Simulation summary

According to B2GP-PLYP-D3(BJ)//ωB97X-D3(BJ), the gas-phase dissociative ionization e⁻ + Co(CO)(NO)(NCMe) → Co(NO)(NCMe)⁺ (rearranged) + CO + 2 e⁻ (NCMe: acetonitrile) (remark: not checked against measurements; a ground state's spin is unsure) has a minimum energy thermochemically required for the reaction at 0 K of 7.84 eV.

According to B2GP-PLYP-D3(BJ)//ωB97X-D3(BJ), dissociative electron ionisation of an isolated TiF₄(NH₃) molecule into TiF₃(NH₃)⁺, atomic fluorine and 2 outgoing electrons (remark: not checked against measurements) has a minimum energy thermochemically required for the reaction at 0 K of 12.60 eV.

According to CCSD(T)//ωB97X-D3(BJ), the gas-phase reaction e + TaOCl → TaO + Cl⁺ + 2e (remark: not checked against measurements; a ground state's spin is unsure; lacks the spin-orbit correction) has a minimum energy thermochemically required for the reaction at 0 K of 17.26 eV.

At the r²SCAN-D4//ωB97X-D3(BJ) level, the electron-impact fragmentation of InF₂(NH₂) gas into the cation InF(NH₂)⁺ and the atomic anion F⁻ (remark: not checked against measurements) shows a minimum energy thermochemically required for the reaction at 0 K of 9.09 eV.

At the CCSD(T)//ωB97X-D3(BJ) level, the gas-phase dissociative electron attachment e⁻ + SeMe2 → SeMe + CH3⁻ (remark: not checked against measurements) shows a minimum energy thermochemically required for the reaction at 0 K of 2.56 eV.

At the CCSD(T)//ωB97X-D3(BJ) level, the gas-phase dissociative electron attachment e⁻ + PH2(OMe) → PH2 + OCH3⁻ (remark: not checked against measurements) shows a minimum energy thermochemically required for the reaction at 0 K of 1.84 eV.

According to PBE0-D3(BJ)//ωB97X-D3(BJ), the electron-impact fragmentation of PbBr₃ gas into the cation PbBr₂⁺ and the atomic anion Br⁻ (remark: not checked against measurements) has a minimum energy thermochemically required for the reaction at 0 K of 6.94 eV.

At the CCSD(T)//ωB97X-D3(BJ) level, the gas-phase dissociative ionization e⁻ + Al(NEtMe2) → Al⁺ + NEtMe2 + 2 e⁻ (remark: not checked against measurements) shows a minimum energy thermochemically required for the reaction at 0 K of 6.63 eV.

According to B2GP-PLYP-D3(BJ)//ωB97X-D3(BJ), the gas-phase DEA reaction PO(OH)₂ + e⁻ → P(OH)₂ + O⁻ (remark: not checked against measurements) has a minimum energy thermochemically required for the reaction at 0 K of 3.97 eV.

At the PBE0-D3(BJ)//ωB97X-D3(BJ) level, the gas-phase dissociative ionization e⁻ + BHMe → BH + CH3⁺ + 2 e⁻ (remark: not checked against measurements) shows a minimum energy thermochemically required for the reaction at 0 K of 13.88 eV.

At the B2GP-PLYP-D3(BJ)//ωB97X-D3(BJ) level, the gas-phase dissociative ionization e⁻ + MoO2MeCl → MoO2Me + Cl⁺ + 2 e⁻ (remark: not checked against measurements) shows a minimum energy thermochemically required for the reaction at 0 K of 17.54 eV.

At the r²SCAN-D4//ωB97X-D3(BJ) level, the gas-phase DEA reaction IrO₂Cl + e⁻ → IrOCl + O⁻ (remark: not checked against measurements) shows a minimum energy thermochemically required for the reaction at 0 K of 3.74 eV.

At the r²SCAN-D4//ωB97X-D3(BJ) level, the gas-phase dissociative ionization e⁻ + ZrCp2Me → ZrCp2⁺ + CH3 + 2 e⁻ (remark: not checked against measurements) shows a minimum energy thermochemically required for the reaction at 0 K of 8.00 eV.

At the ωB97M-V//ωB97X-D3(BJ) level, the gas-phase dissociative ionization e⁻ + Fe(C2Me2)(CO)3 → Fe(C2Me2)(CO)2⁺ + CO + 2 e⁻ (C2Me2: 2-butyne) (remark: not checked against measurements; far from the other functionals) shows a minimum energy thermochemically required for the reaction at 0 K of 7.50 eV.

At the r²SCAN-D4//ωB97X-D3(BJ) level, the electron-impact fragmentation of ZnHCl gas into the cation ZnH⁺ and the atomic anion Cl⁻ (remark: not checked against measurements) shows a minimum energy thermochemically required for the reaction at 0 K of 9.14 eV.

At the ωB97M-V//ωB97X-D3(BJ) level, the gas-phase dissociative ionization e⁻ + GaH(OiPr) → GaH + OiPr⁺ (rearranged) + 2 e⁻ (remark: not checked against measurements) shows a minimum energy thermochemically required for the reaction at 0 K of 7.85 eV.

At the r²SCAN-D4//ωB97X-D3(BJ) level, the gas-phase dissociative ionization e⁻ + Nb(O)Me → NbO + CH3⁺ + 2 e⁻ (remark: not checked against measurements) shows a minimum energy thermochemically required for the reaction at 0 K of 12.61 eV.

At the ωB97M-V//ωB97X-D3(BJ) level, the gas-phase dissociative ionization e⁻ + As(NMe2)3 → As(NMe2)2 + NMe2⁺ + 2 e⁻ (remark: not checked against measurements; a ground state's spin is unsure; the ion is taken intact, though it has a lower isomer) shows a minimum energy thermochemically required for the reaction at 0 K of 11.26 eV.

At the B2GP-PLYP-D3(BJ)//ωB97X-D3(BJ) level, the electron-impact fragmentation of HfCl₂(OH) gas into the cation HfCl(OH)⁺ and the atomic anion Cl⁻ (remark: not checked against measurements) shows a minimum energy thermochemically required for the reaction at 0 K of 8.68 eV.

At the r²SCAN-D4//ωB97X-D3(BJ) level, the gas-phase dissociative electron attachment e⁻ + RhCp(NCMe) → RhCp⁻ + MeCN (NCMe: acetonitrile) (remark: not checked against measurements) shows a minimum energy thermochemically required for the reaction at 0 K of 0.60 eV.

According to B2GP-PLYP-D3(BJ)//ωB97X-D3(BJ), the gas-phase dissociative ionization e⁻ + InH3(NH3) → InH2(NH3) + H⁺ + 2 e⁻ (remark: not checked against measurements) has a minimum energy thermochemically required for the reaction at 0 K of 16.67 eV.

At the B2GP-PLYP-D3(BJ)//ωB97X-D3(BJ) level, the gas-phase DEA reaction SiH₃(NSi₂H₆) + e⁻ → SiH₂(NSi₂H₆) + H⁻ (remark: not checked against measurements) shows a minimum energy thermochemically required for the reaction at 0 K of 3.28 eV.

At the CCSD(T)//ωB97X-D3(BJ) level, the gas-phase ion-pair formation e⁻ + AlF3(SMe2) → AlF2(SMe2)⁺ + F⁻ + e⁻ (remark: not checked against measurements) shows a minimum energy thermochemically required for the reaction at 0 K of 9.84 eV.

At the ωB97M-V//ωB97X-D3(BJ) level, the gas-phase EI fragmentation pathway CHF₂CF₂CH₂F + e⁻ → [CHF₂CF₂]⁺ + CH₂F + 2e⁻ (parent molecule: 1,1,2,2,3-pentafluoropropane) shows a minimum energy thermochemically required for the reaction at 0 K of 12.84 eV.

At the PBE0-D3(BJ)//ωB97X-D3(BJ) level, the gas-phase ion-pair formation e⁻ + TaCl4(OMe) → TaCl4⁻ + OCH3⁺ (rearranged) + e⁻ (remark: not checked against measurements; a ground state's spin is unsure) shows a minimum energy thermochemically required for the reaction at 0 K of 9.49 eV.

According to r²SCAN-D4//ωB97X-D3(BJ), the gas-phase DEA reaction C₂F₃Cl + e⁻ → CFClCF⁻ + F (parent molecule: chlorotrifluoroethylene) (remark: not checked against measurements) has a minimum energy thermochemically required for the reaction at 0 K of 2.99 eV.

At the r²SCAN-D4//ωB97X-D3(BJ) level, the gas-phase ion-pair formation e⁻ + AsH2(OMe) → AsH(OMe)⁺ + H⁻ + e⁻ (remark: not checked against measurements) shows a minimum energy thermochemically required for the reaction at 0 K of 10.24 eV.

According to ωB97M-V//ωB97X-D3(BJ), the gas-phase dissociative ionization e⁻ + APTES → CH3CH2OSi(CH2CH2CH2)(OCH2CH3)2⁺ (rearranged) + NH2 + 2 e⁻ (parent molecule: (3-aminopropyl)triethoxysilane) (remark: not checked against measurements) has a minimum energy thermochemically required for the reaction at 0 K of 9.14 eV.

According to ωB97M-V//ωB97X-D3(BJ), the gas-phase dissociative ionization e⁻ + AlH2(nBu) → AlH(nBu)⁺ + H + 2 e⁻ (remark: not checked against measurements) has a minimum energy thermochemically required for the reaction at 0 K of 9.49 eV.

At the ωB97M-V//ωB97X-D3(BJ) level, the gas-phase dissociative ionization e⁻ + AlFI → AlF + I⁺ + 2 e⁻ (remark: not checked against measurements) shows a minimum energy thermochemically required for the reaction at 0 K of 11.54 eV.

At the ωB97M-V//ωB97X-D3(BJ) level, the gas-phase dissociative electron attachment e⁻ + V(SH)3 → V(SH)2 + SH⁻ (remark: not checked against measurements) shows a minimum energy thermochemically required for the reaction at 0 K of 0.46 eV.

According to ωB97M-V//ωB97X-D3(BJ), the gas-phase DEA reaction RuF₂(CO) + e⁻ → RuF(CO) + F⁻ (remark: not checked against measurements) has a minimum energy thermochemically required for the reaction at 0 K of 0.95 eV.